DFT results

Task: estimate the r2SCAN result for CuRhTiO4 (Imma).
Answer: calculated band gap 0.75 eV